Simulation summary

vacant O site in amorphous In–Ga–Zn oxide (In:Ga:Zn = 1:3:2) by r²SCAN (remark: a learned potential made the glass; probably too shallow; leaves out levels buried in the valence band) → standard deviation over sites of the occupied Kohn-Sham defect level, charge 0 0.23 eV
gas-phase dissociation tBuOH⁺ → (CH3)2COH + CH3⁺, parent molecule: tert-butanol by ωB97M-V//ωB97X-D3(BJ) (remark: not checked against measurements) → energy of dissociation at 0 K 3.75 eV